First-principles data

Within LDA, the (110) facet of CuMgCa (space group #14) (film thickness 8.3 Å) is found to have a work function φ of 2.93 eV. The (100) facet of NiW2P3 (space group #12) (film thickness 12.1 Å) was studied in HSE06, where its work function φ equals 4.66 eV.